| Compound | System | Functional | Remark | Result |
|---|---|---|---|---|
| V_O near the a-Al₂O₃/bixbyite-In₂O₃(001) interface | 5.1 Å into the amorphous Al2O3 from interface 2, at a site bonded to 3 Al, Fermi level at the VBM of bixbyite In2O3, against O2 molecules | HISS | one site in one model; a nearby site is lower; a lower state of another sort isn't counted; the defect moves or rebonds away from this site; a lower structure may be missing; not checked against measurements | formation energy (charge +2) -2.37 eV |
| interstitial oxygen in amorphous indium zinc oxide (In:Zn = 1:1) | at a site where it rests at charge 0 as a peroxide ion, with O bonded to Zn at 1.99 Å, In at 2.13 Å, Zn at 2.46 Å, and O bonded to Zn at 1.94 Å, In at 2.42 Å, Fermi level at the conduction band minimum, against ½O2 | r2SCAN meta-GGA | a learned potential made the glass; not checked against measurements, and a related check on crystals missed; a single hole may be bound too weakly; one site in one model; a lower form of another sort isn't counted | formation energy (charge -1) 0.23 eV |
| adsorbed SiI on the Si-terminated (111) surface of NiSi₂ at a preadsorbed Si coverage of 15.6 atoms nm⁻² | 1.15 nm² cell | RPBE//rev-vdW-DF2 | the same calculation in rev-vdW-DF2 missed its lab check on clean surfaces; the surface itself rearranges | formation energy (against SiH4(g), HI(g) and H2(g)) -0.17 eV; change in adsorption energy from the clean surface (positive if weaker) 0.39 eV |
| COOH/C54-TiSi₂(131) (Si/Ti-terminated, axis convention a < b < c) | - | r²SCAN+rVV10//rev-vdW-DF2 | the same calculation in rev-vdW-DF2 missed its lab check | formation energy (against H2O(g), CH4(g) and H2(g)) 0.78 eV |
| CH₃CHI adsorbed on F-precovered Ru(0001) with 11.8 F atoms per nm² | 1.02 nm² cell | rev-vdW-DF2 | this method missed its lab check on clean surfaces | formation energy (against CH4(g), HI(g) and H2(g)) 1.40 eV; change in adsorption energy from the clean surface (positive if weaker) -0.48 eV |
| Ir(CO)₃ adsorbed on Ir(111) already carrying 6.2 CH₃C adsorbates per square nanometre | 1.61 nm² cell | rev-vdW-DF2 | this method missed its lab check on clean surfaces | formation energy (against Ir(s), CH4(g), H2O(g) and H2(g)) 4.47 eV |
| indium on the hafnium site near the interface of a-HfO₂ on a-InGa₃Zn₂O₈ | 5.7 Å into the amorphous HfO2 from interface 1, at a site bonded to 7 O, Fermi level at the VBM of amorphous InGa3Zn2O8, against tetragonal In and hcp Hf | HSE06 hybrid DFT | one site in one model; a hybrid's energy for a metal is a doubtful reference; not checked against measurements | formation energy (charge +1) 6.12 eV; formation energy (charge 0) 8.24 eV; formation energy (charge -1) 9.46 eV |
| CH₂OH adsorbed on Mo(110) already carrying 2.9 (CH₃)₃CN adsorbates per square nanometre | 1.75 nm² cell | RPBE//rev-vdW-DF2 | the same calculation in rev-vdW-DF2 missed its lab check on clean surfaces | formation energy (against CH4(g), H2O(g) and H2(g)) 1.99 eV |
| CH₃C(CH)N on the Ni/Si-terminated NiSi(010) surface (b < a < c setting) | - | optB88-vdW//rev-vdW-DF2 | the same calculation in rev-vdW-DF2 missed its lab check | formation energy (against CH4(g), NH3(g) and H2(g)) 2.39 eV |
| interstitial hydrogen near the interfaces of SiO₂ with the two polar faces of Al₀.₂₅Ga₀.₇₅N | 1.5 Å into the amorphous SiO2 from interface 1, the metal face, (0001), of Al0.25Ga0.75N against SiO2, bonded to 1 N at charge +1, bonded to 1 Al at charge -1, Fermi level at the VBM of Al0.25Ga0.75N, against H2 molecules | r2SCAN meta-GGA | one site in one model; its depth differs with its charge; not checked against measurements | formation energy (charge +1) -1.25 eV |
| O_i near the interfaces of the HfO₂/SiO₂/Si(001) stack | 0.6 Å into the Si from interface 1, the upper (001) face of Si against SiO2, bonded to 2 Si at charge 0, Fermi level at the VBM of Si, against O2 molecules | HSE06 hybrid DFT | one site in one model; the defect moves or rebonds away from this site; not converged with the cell's size; not checked against measurements | formation energy (charge 0) -4.43 eV |
| near-interface Ga vacancy, Al₂SiO₅ on (0001) GaN | 1.5 Å into the GaN from interface 2, the N face, (000-1), of GaN against Al2SiO5, at a site bonded to 4 N, Fermi level at the VBM of GaN, against α-Ga | HSE06 hybrid DFT | one site in one model; a hybrid's energy for a metal is a doubtful reference; not checked against measurements | formation energy (charge 0) 7.13 eV; formation energy (charge -1) 8.58 eV; formation energy (charge -2) 10.62 eV |
| surface-bound CHCHCCHC on aluminum-terminated NiAl(100) | - | optB88-vdW//rev-vdW-DF2 | the same calculation in rev-vdW-DF2 missed its lab check | formation energy (against CH4(g) and H2(g)) 4.96 eV |
| COOH adsorbed on Rh(211) precovered with 1.7 (EtCp) per nm² | 1.78 nm² cell | RPBE//rev-vdW-DF2 | the same calculation in rev-vdW-DF2 missed its lab check on clean surfaces | formation energy (against H2O(g), CH4(g) and H2(g)) 1.54 eV |
| C interstitial near the Al₂O₃/4H-SiC(0001) interface | 3.6 Å into the 4H-SiC from interface 2, the C face, (000-1), of 4H-SiC against Al2O3, bonded to 1 C + 3 Si at charge +2, bonded to 1 C + 3 Si at charge -2, Fermi level at the VBM of 4H-SiC, against graphite | HISS | one site in one model; not checked against measurements | formation energy (charge +2) 1.19 eV; formation energy (charge -1) 6.06 eV |
| a Ge vacancy near the interface of pseudomorphic Si0.5Ge0.5 on Si(001) | 7.7 Å into the Si0.5Ge0.5 from interface 1, at a site bonded to 3 Ge + 1 Si, Fermi level at the VBM of Si0.5Ge0.5, against Ge | HSE06 hybrid DFT | one site in one model; not checked against measurements | formation energy (charge +1) 3.34 eV |
| Al(N(CH3)2)(iPr-amd) adsorbed on Al/Cu-terminated θ-CuAl2(101) | iPr-amd: N,N'-diisopropylacetamidinate | rev-vdW-DF2 | this method missed its lab check | formation energy (against Al(s), CH4(g), NH3(g) and H2(g)) 5.36 eV |
| SiHCl2 adsorbed on Ni-terminated δ-Ni2Si(100) (axes b < a < c) precovered with 5.7 CO per nm² | 1.05 nm² cell | rev-vdW-DF2 | this method missed its lab check on clean surfaces; the layer rearranges into a higher form than its reference, and a lower one may exist | formation energy (against HCl(g), SiH4(g) and H2(g)) -2.76 eV; change in adsorption energy from the clean surface (positive if weaker) 0.61 eV |
| Ge vacancy near the SiO₂/strained Si₀.₅Ge₀.₅(001) interface (in-plane lattice parameter of Si) | 2.1 Å into the Si0.5Ge0.5 from interface 1, at a site bonded to 2 Ge + 2 Si, Fermi level at the VBM of Si0.5Ge0.5, against Ge | r2SCAN meta-GGA | one site in one model; the defect moves or rebonds away from this site; its rebonding leaves an atom further out short of a bond; not checked against measurements | formation energy (charge -2) 2.10 eV |
| atomic O adsorbed on Al-terminated RuAl(100) precovered with 11.2 CO per nm² | 1.07 nm² cell | optB88-vdW//rev-vdW-DF2 | the same calculation in rev-vdW-DF2 missed its lab check on clean surfaces; the layer rearranges into a higher form than its reference, and a lower one may exist | formation energy (against H2O(g) and H2(g)) -0.01 eV; change in adsorption energy from the clean surface (positive if weaker) 1.29 eV |
| Al(CH₃)₂ adsorbed on the PF₃-precovered (3.3 nm⁻²), Al/Co-terminated CoAl(110) surface | 0.91 nm² cell | optB88-vdW//rev-vdW-DF2 | the same calculation in rev-vdW-DF2 missed its lab check on clean surfaces; an adsorbed state may be short-lived | formation energy (against Al(s), CH4(g) and H2(g)) -0.18 eV; change in adsorption energy from the clean surface (positive if weaker) 0.03 eV |
| an O vacancy near the interface of orthorhombic HfO2(100) on amorphous Al2O3 | 0.1 Å into the orthorhombic HfO2 from interface 2, at a site bonded to 1 Al + 2 Hf, Fermi level at the VBM of orthorhombic HfO2, against O2 molecules | HSE06 hybrid DFT | one site in one model; includes a wider rearrangement of the stack; not checked against measurements | formation energy (charge -2) 17.24 eV |
| cyclic fragment cyclo[CCHCHCHCH] adsorbed at the Al/Cu-terminated (001) facet of η2-CuAl, with b < c < a | - | r²SCAN+rVV10//rev-vdW-DF2 | the same calculation in rev-vdW-DF2 missed its lab check | formation energy (against CH4(g) and H2(g)) 5.90 eV |
| atomic Al adsorbed on Al/Rh-terminated RhAl(110) precovered with 8.9 O per nm² | 1.01 nm² cell | rev-vdW-DF2 | this method missed its lab check on clean surfaces; the surface itself rearranges; may include a further rebuilding of the surface | formation energy (against Al(s)) -2.29 eV; change in adsorption energy from the clean surface (positive if weaker) -1.69 eV |
| interstitial O near the Al₂O₃/In₀.₅Ga₀.₅As(001) interface, the In₀.₅Ga₀.₅As being As-terminated | 3.1 Å into the In0.5Ga0.5As from interface 1, the upper As-terminated (001) face of In0.5Ga0.5As against Al2O3, bonded to 1 As + 1 Ga at charge 0, bonded to 1 Al + 1 Ga at charge -2, Fermi level at the VBM of In0.5Ga0.5As, against O2 molecules | HSE06 hybrid DFT | one site in one model; not converged with the cell's size; its depth differs with its charge; not checked against measurements | formation energy (charge -1) -0.58 eV |
| a Si vacancy near the interface of SiO2 on 4H-SiC(1-100) | 5.5 Å into the 4H-SiC from interface 1, at a site bonded to 4 C, Fermi level at the VBM of 4H-SiC, against Si | HSE06 hybrid DFT | one site in one model; not checked against measurements | formation energy (charge -1) 9.51 eV; formation energy (charge -2) 12.01 eV; formation energy (charge -3) 14.93 eV; formation energy (charge -4) 18.31 eV |
| an O vacancy near the interface of amorphous Al2O3 on SnO(001) | 4.9 Å into the amorphous Al2O3 from interface 2, at a site bonded to 3 Al, Fermi level at the VBM of SnO, against O2 molecules | HSE06+D3(BJ) | one site in one model; a lower structure may be missing; not checked against measurements | formation energy (charge +2) 6.05 eV |
| O_i near the interfaces of the ZrO₂/SiO₂/Si(001) stack | 2.4 Å into the amorphous SiO2 from interface 3, the second interface of SiO2 with ZrO2, bonded to 2 Si at charge 0, bonded to 2 Si at charge -2, Fermi level at the VBM of Si, against O2 molecules | HSE06 hybrid DFT | one site in one model; not converged with the cell's size; not checked against measurements | formation energy (charge -2) -0.59 eV |
| Hf(N(CH3)2)2CpN adsorbed on Hf/N-terminated HfN(100) | - | rev-vdW-DF2 | this method missed its lab check | formation energy (against Hf(s), CH4(g), NH3(g) and H2(g)) 4.39 eV |
| O-site N in amorphous Ga-Zn mixed oxide ([Ga]:[Zn] = 1:2) | at an O site originally bonded to Ga at 1.85 Å, Zn at 2.01 Å, Zn at 2.01 Å, Zn at 2.10 Å, Fermi level at the conduction band minimum, against ½N2 and ½O2 | r2SCAN meta-GGA | a learned potential made the glass; not checked against measurements, and a related check on crystals missed; a single hole may be bound too weakly; one site in one model; may include the glass's own relaxation | formation energy (charge 0) 4.64 eV |
| Hf(CH₃O)(CH₃)(ads) on HfSi(210) (Si-term., b < c < a) | - | RPBE//rev-vdW-DF2 | the same calculation in rev-vdW-DF2 missed its lab check | formation energy (against Hf(s), CH4(g), H2O(g) and H2(g)) 0.63 eV |
| H interstitial near the Si(111) interface with Si₃N₄ | 0.1 Å into the amorphous Si3N4 from interface 2, bonded to 1 N at charge +1, bonded to 1 Si at charge -1, Fermi level at the VBM of Si, against H2 molecules | r2SCAN meta-GGA | one site in one model; not checked against measurements | formation energy (charge +1) 0.26 eV; formation energy (charge 0) 0.59 eV; formation energy (charge -1) 0.99 eV |